compound & symmetry & case & functional & remark & result \\
\hline
Mg in place of one Cu atom 3.7 Å below the Cu(110) surface & - & - & rev-vdW-DF2 & - & height of Mg relative to the top atomic plane of the clean surface -3.68 Å; Mg displacement from the ideal lattice site 0.06 Å; Mg–Cu NN distance 2.58 Å; QTAIM charge of Mg 1.50 e; largest shift in a host atom's position 0.12 Å \\
free-standing ($\bar{1}$11) slab of monoclinic (P21/c) ZrO$_{2}$ with 5 cation layers & - & 1 O replaced by 2 F apiece on each surface per 44 Å² cell & r²SCAN+rVV10 & not checked against measurements & specific surface energy (mean of both faces, relative to the crystal and free HF and H2O at 0 K) 0.45 J m-2; formation energy relative to bulk monoclinic P21/c and gas-phase HF and H$_{2}$O at 0 K 123.5 meV per cation; ΔE$_{rxn}$ per O exchanged for 2 F (clean-slab reference, HF consumed, H$_{2}$O formed, negative if favored) -2.539 eV; magnitude of the vacuum-level offset between the two faces 0.00 eV; ionisation potential shift relative to the clean slab (measured from the bulk valence band maximum, averaged over the two faces) 0.18 eV \\
pristine Pt(111) & - & O atom (in ClMoO2; bonded to Mo) of the adsorbed product of the step MoO2Cl2 → MoO2Cl* + Cl*, surface coverage 0.94 nm⁻² & RPBE ΔSCF on r²SCAN+rVV10 geometries & its lab check passed, but had no case like this; the program warned about the relaxation's electronic state; the product may have lower forms & Fermi-referenced O 1s XPS binding energy calibrated to a single measured peak 529.73 eV \\
HfPdGa & P$\bar{6}$2c, hexagonal & geometry optimized at the r²SCAN level & HSE06 + Boltzmann transport with a constant mean free path & the same calculation in r2SCAN missed its lab check; so anisotropic that a polycrystal's value can lie far from the mean & ordinary R$_{H}$ at 295 K (H ∥ a, low-field limit, negative if electron-like) -2.92 ×10⁻¹⁰ m³/C; low-field ordinary R$_{H}$ (295 K, H ∥ c) -39.0 ×10⁻¹⁰ m³/C; orientationally averaged weak-field ordinary Hall coefficient at 295 K -14.9 ×10⁻¹⁰ m³/C \\
amorphous In-Ga-Zn oxide (In:Ga:Zn = 10:1:1) & - & O atom (bonded to 3 In; to 4 In without the defect; 2.26 Å from the defect) at an O vacancy (charge +2; the missing O was bonded to 4 In; nearest metals In at 2.2 Å, In at 2.5 Å, In at 2.6 Å, In at 2.6 Å and In at 3.7 Å) & r²SCAN & not checked against measurements; a learned potential made the glass; without the cell's charged background, about 0.2 eV higher per unit of positive charge; with the core hole its sign may differ & O 1s binding energy shift without final-state effects, relative to the O average in the defect-free film -0.43 eV; O 1s BE shift (initial state only, same atom, defective minus pristine) 0.03 eV \\
Al(111) + 4.8 N/nm² (adsorbed on the bare surface) & - & reaction N(g) → N(surface), 0.83 nm² surface cell & r²SCAN+rVV10 & this method missed its lab check; a rebuilt layer, which a real surface needn't reach & mean energy of reaction for building up this coverage from zero -6.53 eV \\
amorphous In-Zn oxide (In:Zn = 1:1) & - & O atom (neighbours Zn at 1.99 Å (which has 4 O), Zn at 2.02 Å (4 O), Zn at 2.07 Å (4 O), In at 2.11 Å (5 O); 2.87 Å from the defect) at an O vacancy (charge +1; the missing O was bonded to 4 In; nearest metals In at 1.9 Å, In at 2.2 Å, In at 2.7 Å, In at 2.7 Å and Zn at 3.1 Å) & LAK on r²SCAN geometries & not checked against measurements; a learned potential made the glass; it may ionize in a larger cell; this form is never the stable one in HSE06 & isotropic component of the ¹⁷O hyperfine tensor -65.6 MHz; ¹⁷O hyperfine tensor eigenvalue closest to zero -54.7 MHz; intermediate-magnitude principal component of the oxygen-17 hyperfine interaction -54.7 MHz; ¹⁷O hyperfine tensor eigenvalue of greatest magnitude -87.4 MHz \\
short-circuited Re/wz-AlN/Re heterostructure with all layers (0001)-oriented & - & 8 cation planes thick, hcp Re strained to fit the film, abrupt single-domain model & PBEsol with a finer k-mesh on r²SCAN+rVV10 geometries & the same calculation in r2SCAN+rVV10 missed its lab check; includes any change in the interface's bonding & Φ$_{n}$(P away from electrode) − Φ$_{n}$(P toward electrode) -0.29 eV \\
substitutional N at the O site in a-InGaZnO with In:Ga:Zn = 1:1:2 & - & O site with initial bond lengths O–Zn = 1.94 and 2.00 Å, O–In = 2.12 Å, O–Ga = 2.14 Å & DD-PBE0 & a learned potential made the glass; not checked against measurements, and a related check on crystals missed; a single hole may be bound too weakly; one site in one model & effective correlation energy U_eff 0.02 eV \\
aluminum antimonide & F$\bar{4}$3m, cubic & relaxation time approximation (RTA), T = 300 K & r²SCAN + Boltzmann transport (3- and 4-phonon and isotope scattering) & - & frequency at which the cumulative κ$_{L}$ reaches 10% of its total 0.67 THz; frequency at which the cumulative κ$_{L}$ reaches 50% of its total 1.9 THz; frequency at which the cumulative κ$_{L}$ reaches 90% of its total 3.1 THz \\
surface reaction cyclo[C(CH(CH$_{3}$)$_{2}$)CH$_{2}$CH$_{2}$CH(CH$_{3}$)CH$_{2}$CH$_{2}$](a) → cyclo[C(CH(CH$_{3}$)$_{2}$)CH$_{2}$CH$_{2}$CH(CH$_{3}$)CH$_{2}$CH](a) + H(a) on the Ru(10$\bar{1}$5) facet & - & - & rev-vdW-DF2 & this method missed its lab check & activation barrier relative to the adsorbed reactant 0.04 eV \\
reactant complex of the gas-phase protolysis MnCp2 + N2H4 → Mn(NH2NH)Cp + CpH & - & sextet & ωB97X-D3(BJ) & a ground state's spin is unsure & entropy relative to the separated reactants at 298 K and 1 bar -144.8 J/(mol K) \\
silanol-terminated alpha-quartz SiO$_{2}$ (0001) surface, 9.7 OH nm⁻², all geminal & - & etch step (*O)2Si(OH)2 + HF(g) + NH3(g) → (*O)SiF(OH)2 + *OH + NH3(g) (HF breaking the Si-O back bond, with NH3 as the proton's relay), 1.44 nm² surface cell & r²SCAN+rVV10 & - & d(Si–F) of the new bond in the product 1.59 Å; d(O–H) of the new bond in the product 0.97 Å \\
Au$_{3}$In$_{2}$ & P$\bar{3}$m1, trigonal & geometry optimized at the r²SCAN level & LAK & the lattice has imaginary phonons at 295 K in one or more functionals & ⟨v$_{F}$⟩ 12.3 ×10⁵ m/s \\
fluorinated monoclinic HfO2(-111), with 18.3 F per nm² & - & reaction Hf* + F* + NH3(g) → Hf(NH2)* + HF(g) at a top Hf atom (originally bonded to already come out onto the surface, 6.3 Å from its site, and has 6 F), in a rebuilt form of the surface, 1.31 nm² cell & RPBE//r²SCAN+rVV10 & not checked against measurements; the surface has many rebuilt forms, and lower ones may exist; the surface is metastable, as it has a lower form & ΔE$_{uptake}$ of the ligand 1.01 eV \\
WC & P-6m2 & free-standing 0.43 nm thick (0001) film, 3 atomic layers, both faces W-terminated, 300 K, current along [11-20] & RPBE on rescaled r²SCAN geometries & not checked against measurements; very sensitive to the Fermi level & ballistic-limit G/W 2.96 G₀/nm; Sharvin conductance per unit cross section G$_{Sh}$/A 0.535 ×10¹⁵ S/m²; ballistic conductance per unit area relative to bulk 1.95; σ/σ$_{bulk}$ in the constant relaxation time approximation with τ = τ$_{bulk}$ 2.24 \\